Computed values

TaMo5 [P2/m], +2% uniaxial strain along [100] by EAM (force field) → lowest optical phonon frequency at Γ (imaginary shown as negative) 137.3 cm⁻¹
Mg₂ZnCd₃Se₃Te₃ [Cm] by WC (remark: doubtful: it includes the strain energy of another functional's geometry) → E_f -0.6 eV atom⁻¹
MgZnIn₄O₈ [F-43m], -2.25% [111] uniaxial strain by r²SCAN+rVV10 → V/N 13 Å^3/atom
CdYAsSe [R3m] by PET-OMat-S (machine-learned potential) → E_f -0.8 eV atom⁻¹
Sc3Au2Zn [P4/mmm] by MS-PBEl → V/N 19 Å^3/atom
V₂MoMn [F-43m] by MACE-MPA-0 (machine-learned potential) (remark: without LO-TO splitting) → highest phonon wavenumber at q = 0 (without LO–TO splitting) 270 cm⁻¹
MoSiSb [P4/nmm] by r²SCAN → E_f -0.1 eV atom⁻¹
Hg₃NBr₃ [Pm] by AM05 → lowest optical phonon frequency at Γ (imaginary shown as negative) 22.15 cm⁻¹
MgZr3As [Pm-3m] by r²SCAN → crystallographic density Dx 4.876 g cm⁻³, average nearest-neighbor distance 2.721 angstrom, unit-cell parameter a 5.026 angstrom, mean distance between the arsenic site and the 6 closest atoms 2.513 angstrom
Ga2AlN2P [Cm] by r²SCAN → E_f -0.7 eV atom⁻¹
ordered PtI₀.₇₅Br₁.₂₅ [P1] by r²SCAN → total (electronic + ionic) dielectric constant 7
RbLiSe [P4/nmm] by GGA-PBEsol → B0 24 GPa